First-principles data

Compound	Space group	System	Method	Remark	E$_{form}$ [eV atom⁻¹]
DyFePd4	P-6m2	-	DFT-PBEsol	-	-0.34
CaRuO$_3$	I4/mcm	-	SevenNet-l3i5 (machine-learned potential)	-	-1.76
CsRbPtI$_6$	F-43m	-	MACE-MPA-0 (machine-learned potential)	-	-0.98
Pb$_3$Ti$_2$SnO$_9$	P4/mmm	-	DFT-PBE	doubtful: it includes the strain energy of another functional's geometry	-1.93
SnReTe4	P-6m2	-	optB88-vdW	-	0.20
TiSiO4	C2	-	PW91	doubtful: it includes the strain energy of another functional's geometry	-2.88
RbFeGaF6	Imma	-	PBE+U	-	-2.91
MoWTe4	P-6m2	-	TPSS	doubtful: it includes the strain energy of another functional's geometry	-0.16
Ba$_4$SrO$_5$	I4/mmm	-	WC	-	-2.87
Co3Cu3Sn2	Pmm2	-	DFT-PBEsol	-	0.04
ThCoPb	P-62m	-	DFT (r2SCAN)	-	-0.24
C14 ScFe$_2$	-	FM state	AM05	doubtful: it includes the strain energy of another functional's geometry	-0.26
Na$_2$LiTe$_3$	Cmcm	-	DFT (r2SCAN)	doubtful: it includes the strain energy of another functional's geometry	-0.83
HfTi$_2$VO$_8$	Cm	-	DFT-PBEsol	-	-3.07
Sn$_3$MgO$_4$	Amm2	-	DFT-PBE	doubtful: it includes the strain energy of another functional's geometry	-1.55
SiGe$_2$	Pnnm	-	DFT-PBE	-	0.30
Zr$_3$SiO$_8$	Cmmm	-	DFT-PBEsol	-	-3.22
Ni3Cu	Cmmm	-	DFT-PBE	-	0.08
WC-type MoP	-	-	DFT-PBEsol	-	-0.76
Ca$_2$VTeO$_6$	C2/m	-	DFT-PBE	-	-2.19
C$_2$Si	Imm2	-	DFT (r2SCAN)	-	0.13
Pd$_3$AgAuIn	P3m1	-	MACE-MPA-0 (machine-learned potential)	-	-0.30
Ni3In2VO8	R-3m	-	PBE+U	-	-1.76
Li$_2$TaNbN$_2$Cl$_2$	P-6m2	-	PET-MAD-S 1.6 (machine-learned potential)	doubtful: it includes the strain energy of another functional's geometry	-1.03
TaPtS$_4$	P2/m	-	PBE+D3(BJ)	-	-0.66
Cd₂AsBr	P3m1	-	SevenNet-0 (machine-learned potential)	-	-0.40
Tl$_2$ClBr	P4mm	-	AM05	doubtful: it includes the strain energy of another functional's geometry	-0.85
Fe2Ta4S5Se5	Cm	spins ferromagnetic	PBE+D3(BJ)	-	-0.84
CoPt$_2$Ni	Pmmm	-	optB88-vdW	-	-0.09
Ba3Ca	Fm-3m	-	DFT (r2SCAN)	-	0.02
Ba$_4$Y$_2$ScInSe$_{10}$	Cm	-	optB88-vdW	doubtful: it includes the strain energy of another functional's geometry	-2.00
AuPb$_4$	Ccce	initial space group Ccce	MS2	-	-0.04